oxygen substituting for a single nickel atom 4.4 Å beneath the nickel-terminated (100) surface of delta-Ni2Si, shortest axis b, longest axis c, oxygen relaxes out of the lattice site; r²SCAN+rVV10 on rescaled rev-vdW-DF2 geometries (remark: the same calculation in rev-vdW-DF2 missed its lab check on pure metals; the clean slab may be magnetic); substitution energy E_sub with μ_O = E(H2O) − E(H2) in the gas phase and μ_Ni from FM bulk Ni: 2.61 eV
Si in place of one Al atom 4.9 Å below the Al/Sc-terminated Al3Sc(111) surface; BEEF-vdW on rescaled rev-vdW-DF2 geometries (remark: the same calculation in rev-vdW-DF2 missed its lab check on pure metals); E_sub (Si replacing Al, solid Si and Al as references): 0.16 eV
Ta in place of one Si atom 4.4 Å below the Si-terminated C54-TiSi2(111) surface, axes a < b < c; BEEF-vdW on rescaled rev-vdW-DF2 geometries (remark: the same calculation in rev-vdW-DF2 missed its lab check on pure metals; the clean surface is partly reconstructed); E_sub (Ta replacing Si, solid Ta and Si as references): 1.55 eV
substitutional In on one Si site 1.4 Å below the Si-terminated NiSi2(111) surface; RPBE on rescaled rev-vdW-DF2 geometries (remark: the same calculation in rev-vdW-DF2 missed its lab check on pure metals; metastable, as the impurity lies lower away from the site); substitution energy of In for Si (In referenced to gas-phase InH3 minus 3/2 H2, Si to solid Si): -0.35 eV; segregation energy ΔE_seg referenced to a like site 4.6 Å beneath the surface (negative values favour this site): 0.39 eV
single substitutional S impurity in the surface plane of Pd(100), structural relaxation displaces sulfur from the site; r²SCAN+rVV10 on rescaled rev-vdW-DF2 geometries (remark: the same calculation in rev-vdW-DF2 missed its lab check on pure metals); substitution energy of S for Pd (S referenced to gas-phase H2S minus H2, Pd to solid Pd): -1.58 eV; segregation energy ΔE_seg referenced to a like site 3.9 Å beneath the surface (negative values favour this site): -1.55 eV
one sulfur atom incorporated on the tantalum sublattice of Al3Ta at 4.0 Å below the aluminum-terminated (110) face, structural relaxation displaces sulfur from the site; RPBE on rescaled rev-vdW-DF2 geometries (remark: the same calculation in rev-vdW-DF2 missed its lab check on pure metals); substitution energy of S for Ta (S referenced to gas-phase H2S minus H2, Ta to solid Ta): 1.83 eV
Mo in place of one Ir atom 2.2 Å below the stepped Ir(211) surface; r²SCAN+rVV10 on rescaled rev-vdW-DF2 geometries (remark: the same calculation in rev-vdW-DF2 missed its lab check on pure metals); E_sub (Mo replacing Ir, solid Mo and Ir as references): -1.46 eV; segregation energy ΔE_seg referenced to a like site 4.6 Å beneath the surface (negative values favour this site): -0.32 eV
Hf in place of one Al atom 2.1 Å below the Al/Co-terminated CoAl(110) surface; rev-vdW-DF2 (remark: this method missed its lab check on pure metals); E_sub (Hf replacing Al, solid Hf and Al as references): 0.27 eV; segregation energy ΔE_seg referenced to a like site 4.1 Å beneath the surface (negative values favour this site): -0.24 eV
Ti in place of one Mo atom 5.0 Å below the Si-terminated tetragonal MoSi2(112) surface; r²SCAN+rVV10 on rescaled rev-vdW-DF2 geometries (remark: the same calculation in rev-vdW-DF2 missed its lab check on pure metals); E_sub (Ti replacing Mo, solid Ti and Mo as references): 0.55 eV
Si_Ru in the first atomic plane of stepped Ru(10-15); RPBE on rescaled rev-vdW-DF2 geometries (remark: the same calculation in rev-vdW-DF2 missed its lab check on pure metals); E_sub (Si replacing Ru, solid Si and Ru as references): -1.99 eV; segregation energy ΔE_seg referenced to a like site 3.9 Å beneath the surface (negative values favour this site): -1.54 eV
W substituting for one Ni atom at a depth of 3.3 Å in Ni/Si-terminated NiSi(010), axis convention b < a < c; BEEF-vdW on rescaled rev-vdW-DF2 geometries (remark: the same calculation in rev-vdW-DF2 missed its lab check on pure metals); substitution energy of W for Ni relative to solid W and ferromagnetic bulk Ni: 1.95 eV; segregation energy ΔE_seg referenced to a like site 5.0 Å beneath the surface (negative values favour this site): -0.13 eV
one oxygen atom incorporated on the nickel sublattice of NiAl at 4.3 Å below the aluminum-terminated (100) face, structural relaxation displaces oxygen from the site; r²SCAN+rVV10 on rescaled rev-vdW-DF2 geometries (remark: the same calculation in rev-vdW-DF2 missed its lab check on pure metals; the clean slab may be magnetic); substitution energy E_sub with μ_O = E(H2O) − E(H2) in the gas phase and μ_Ni from FM bulk Ni: 1.19 eV
substitutional W on one Sc site 4.8 Å below the Sc-terminated ScSi(010) surface, axes c < a < b; RPBE on rescaled rev-vdW-DF2 geometries (remark: the same calculation in rev-vdW-DF2 missed its lab check on pure metals; run without spin, though it may be magnetic); E_sub (W replacing Sc, solid W and Sc as references): 1.99 eV
substitutional P at the Ru site 4.2 Å below the Al/Ru-terminated RuAl(110) surface; RPBE on rescaled rev-vdW-DF2 geometries (remark: the same calculation in rev-vdW-DF2 missed its lab check on pure metals); substitution energy of P for Ru (P referenced to gas-phase PH3 minus 3/2 H2, Ru to solid Ru): 1.16 eV
Si-terminated tetragonal WSi2(112) with one W atom 5.1 Å below the surface replaced by Pt; r²SCAN+rVV10 on rescaled rev-vdW-DF2 geometries (remark: the same calculation in rev-vdW-DF2 missed its lab check on pure metals); E_sub (Pt replacing W, solid Pt and W as references): 1.16 eV
single substitutional B impurity in the surface plane of Rh(100), structural relaxation displaces boron from the site; rev-vdW-DF2 (remark: this method missed its lab check on pure metals); substitution energy of B for Rh (B referenced to gas-phase BH3 minus 3/2 H2, Rh to solid Rh): -1.14 eV; segregation energy ΔE_seg referenced to a like site 3.7 Å beneath the surface (negative values favour this site): -1.35 eV
Cl replacing one Rh atom at a depth of 3.3 Å in Si-terminated RhSi(011) (MnP structure), Cl relaxes to an off-site position, axes chosen so that b < a < c; r²SCAN+rVV10 on rescaled rev-vdW-DF2 geometries (remark: the same calculation in rev-vdW-DF2 missed its lab check on pure metals; a whole plane shifted sideways, so it may depend on the slab's size); E_f(Cl_Rh) vs. HCl(g) − 0.5 H2(g) and solid Rh: 4.83 eV
one F atom filling a single Al vacancy in the top atomic layer of the Al-terminated (110) facet of Al3Ti, structural relaxation displaces fluorine from the site; r²SCAN+rVV10 on rescaled rev-vdW-DF2 geometries (remark: the same calculation in rev-vdW-DF2 missed its lab check on pure metals); E_f(F_Al) vs. HF(g) − 0.5 H2(g) and solid Al: -0.59 eV; segregation energy ΔE_seg referenced to a like site 5.4 Å beneath the surface (negative values favour this site): -2.83 eV
single substitutional Mo impurity in the surface plane of Cu(110); RPBE on rescaled rev-vdW-DF2 geometries (remark: the same calculation in rev-vdW-DF2 missed its lab check on pure metals; magnetic, but relaxed without spin); E_sub (Mo replacing Cu, solid Mo and Cu as references): 2.72 eV; segregation energy ΔE_seg referenced to a like site 3.7 Å beneath the surface (negative values favour this site): 0.99 eV
Ru on Ta's site in amorphous Ta50N32O18, mean over sites; r²SCAN (remark: not checked against measurements; a learned potential made the glass); ΔE_sub, reference: bulk Ru, bulk Ta: 1.06 eV
single Ta_Si defect in the first atomic layer of Co/Si-terminated CoSi(100); RPBE on rescaled rev-vdW-DF2 geometries (remark: the same calculation in rev-vdW-DF2 missed its lab check on pure metals; the clean slab may be magnetic); E_sub (Ta replacing Si, solid Ta and Si as references): 1.13 eV
F in place of one Si atom in the top plane of the Si-terminated CoSi2(111) surface; RPBE on rescaled rev-vdW-DF2 geometries (remark: the same calculation in rev-vdW-DF2 missed its lab check on pure metals; the thin clean slab is slightly more stable with its upper planes slid); E_f(F_Si) vs. HF(g) − 0.5 H2(g) and solid Si: 1.43 eV; segregation energy ΔE_seg referenced to a like site 6.1 Å beneath the surface (negative values favour this site): -1.64 eV
Mn in place of one Mo atom 2.3 Å below the stepped Mo(321) surface; RPBE on rescaled rev-vdW-DF2 geometries (remark: the same calculation in rev-vdW-DF2 missed its lab check on pure metals); ΔE_subst with atomic Mn(g) as source and Mo(s) as sink: -2.80 eV
one hafnium atom incorporated on the niobium sublattice of NbSi2 at 4.1 Å below the silicon-terminated (10-12) face; RPBE on rescaled rev-vdW-DF2 geometries (remark: the same calculation in rev-vdW-DF2 missed its lab check on pure metals); E_sub (Hf replacing Nb, solid Hf and Nb as references): 0.33 eV